First-principles data

Calculations on H interstitial in a TiN(111)/monoclinic HfO2(001)/TiN(111) stack (8.2 Å from the electrode's outer plane at interface 1, in the monoclinic HfO2, 6.3×10¹³ per cm²) with LAK (remark: one site in one model; only one void was searched; not checked against measurements) yield a formation energy at the metal gate Fermi level, chemical potential from H2 molecules of 0.62 eV.